| compound | space group | method | average DOS within approximately ±0.2 eV of the Fermi level [states/eV per atom] | Drude plasma energy ħω_p averaged over directions [eV] | free-carrier plasma energy in the ab plane [eV] | direction-averaged ρλ [10⁻¹⁶ Ω m²] | product of resistivity and electron mean free path in the ab plane [10⁻¹⁶ Ω m²] | ρ_0λ along c [10⁻¹⁶ Ω m²] |
|---|---|---|---|---|---|---|---|---|
| ScAgSn | P63mc | r2SCAN meta-GGA | 0.201 | 1.825 | 2.050 | 66.99 | 54.96 | 119.1 |